compound  system  theory  remark  result
a-InGaZnO4 cooled at a rate of 3 × 10¹² K/s  Ga atom (neighbours O at 1.81, 1.83 and 1.92 Å; H at 1.65 Å; nearest metal Zn at 3.06 Å; 1.65 Å from the defect) at an O vacancy holding two H (charge +2; as one H on metal and a hydroxyl; the missing O was bonded to 1 In, 1 Ga and 2 Zn; nearest metals Ga at 1.9 Å, Zn at 2.1 Å, Zn at 2.5 Å, In at 2.6 Å and Ga at 3.5 Å)  HSE06 on r2SCAN geometries  such values missed their lab check; a learned potential made the glass; includes a lasting rearrangement of the glass  ⁷¹Ga NMR quadrupolar coupling parameter C_Q -14.8 MHz; η (EFG) 0.21
clean ruthenium (0001) surface  reaction Hf(NEtMe)4 → Hf(NEtMe)3* + NEtMe* (Hf(NEtMe)4 = tetrakis(ethylmethylamido)hafnium) at a full inhibitor layer of pyridine (bound by pyridine → pyridine*; 2.5 per nm²), A = 1.57 nm² per cell  r2SCAN+rVV10  an unconfirmed saddle; the inhibitors move aside, over an unknown barrier  Bader atomic charge of the Ru atom taking part in the reaction, at the transition state 0.21 e; Bader atomic charge of the Hf atom taking part in the reaction, at the transition state 2.40 e; Bader atomic charge of the N atom taking part in the reaction, at the transition state -1.09 e
α-cristobalite SiO2(101) with 4.9 Si-CH3 per nm²  band of the antisymmetric C-H stretch of CH3 bonded to Si (16 modes per cell), in-plane cell area of 1.6 nm²  r2SCAN+rVV10  such values missed their lab check in r2SCAN+rVV10  intensity-weighted band centre (harmonic) 3115 cm⁻¹; 0→1 transition wavenumber (Morse oscillator estimate) 2989 cm⁻¹; harmonic freq. (deuterated, H → D) 2303 cm⁻¹
bare Mo(110)  reaction Si(nBu)(OH)3 → Si(nBu)(OH)2* + OH* (Si(nBu)(OH)3 = butyltrihydroxysilane), 1.12 nm² cell  RPBE//r2SCAN+rVV10  not checked against measurements  E(adsorbed products) − E(separated reactants), with the surface annealed -0.53 eV
free-standing (112) slab of tetragonal (P42/nmc) HfO2 with 8 cation layers  top and bottom surfaces each with 3 HCl added per 36 Å², Miller indices of the 3.6 × 3.6 × 5.2 Å cell  r2SCAN+rVV10  not checked against measurements; it may have no barrier to the lower form; sensitive to the arrangement of H; only metastable; the k-mesh can miss a band edge  EA (bulk band edge, mean of both faces) 3.94 eV
gaseous MoCp2Br  name: bromobis(cyclopentadienyl)molybdenum  ωB97M-V without VV10//ωB97X-D3(BJ)  -  dipole moment 4.64 D
H-terminated Si(110) (apart from the reaction site)  band of the Si-H stretch of SiH bonded to three Si (2 modes per cell) at the reacting site after the step Cl* + H* → HCl(g) (at two bonded surface atoms (Si-Cl and Ge-H)), in-plane cell area of 1.3 nm²  r2SCAN+rVV10  the product may have lower forms  intensity-weighted band centre (harmonic) 2141 cm⁻¹; 0→1 transition wavenumber (Morse oscillator estimate) 2061 cm⁻¹; harmonic freq. (deuterated, H → D) 1540 cm⁻¹